Calculated properties

Formula, Symmetry, Case, Functional, Result
Gd2MoO2, I4/mmm, -, rMS-RPBEl, density of states within about 0.4 eV of the Fermi level 0.436 states/eV per atom; spin polarisation near the Fermi level -48.16 %; largest spin moment on one atom 6.847 μB
W2CoIr, Pmma, "SL with (m, n) = (1, 1)", LAK, density of states within about 0.4 eV of the Fermi level 0.745 states/eV per atom
ZrTiIr6, Fm-3m, "SL with (m, n) = (1, 1)", DFT-r2SCAN, density of states within about 0.4 eV of the Fermi level 0.710 states/eV per atom
CaYSeS, P4/mmm, "SL with (m, n) = (1, 1)", AM05+SOC, density of states within about 0.4 eV of the Fermi level 0.310 states/eV per atom